Computed values

According to ωB97M-V//ωB97X-D3(BJ), the gas-phase formation of NiHCl and SiCl(CH₃)₃ from NiCl₂ and SiH(CH₃)₃ via ligand exchange (remark: not checked against measurements) has an enthalpy barrier at 298 K with respect to the free reactants on the triplet potential energy surface of 30.9 kJ/mol. According to ωB97X-D3(BJ), the transition state of the gas-phase protolysis SiBr4 + H2O2 → SiBr3OOH + HBr (singlet path) has a length of the breaking Si–Br bond of 2.77 angstrom, a Mayer bond order of the breaking Si–Br bond of 0.50, a length of the breaking H–O bond of 1.12 angstrom, a Mayer bond order of the breaking H–O bond of 0.55, a forming Si–O bond length of 1.80 angstrom and a Mayer bond order of the forming Si-O bond of 0.90. At the LDA level, 12.5 cat% La-doped polar orthorhombic HfO₂ (Pca21) with charge-compensating vacancies on 3.12% of the oxygen sites and dopants sequentially filling neighboring cation layers perpendicular to the c axis (cell and ions relaxed to zero stress, Hf₂₈La₄O₆₂ cell, single-domain state, 1 along the long axis, 3 along P measured from the fluorite phase) (remark: not checked against measurements; the polar phase is strongly distorted) shows an elastic constant C44 of 74 GPa, an elastic constant C55 of 70 GPa and an elastic constant C66 of 93 GPa. According to RPBE//r2SCAN+rVV10, the reaction N(surface) + 3/2 F2(g) → 3 F(surface) + 1/2 N2(g) on initially bare ZrN(100), after replacing 9.5 N per nm² by 3 F each (0.84 nm² cell) (remark: not checked against measurements; a rebuilt layer, which a real surface needn't reach; its electronic state is in doubt) has an average ΔE of reaction over the coverage range from zero to the present coverage of -10.42 eV.